First-principles data

According to PBEsol on HSE06 geometries, a Cu–Mg defect pair (Cu_Zn–Mg_Zn) in ZnO (charge +1, spin 1, about C1 symmetry, nucleus: Zn with 4 O at 1.95 to 2.04 Å, 3.31 Å from the atom with the most spin) has a ⁶⁷Zn electric quadrupole coupling e²qQ/h of 10.0 MHz and a local spin population from Voronoi analysis of 0.008 electrons.